First-principles data

With r2SCAN+U, we obtain for CaVO3 (C2/c) a D$_{calc}$ of 4.29 g/cm3. Measurements on CaVO3 (perovskite type, Pnma) find a density of 4.291 g/cm³ (X-ray cell volume).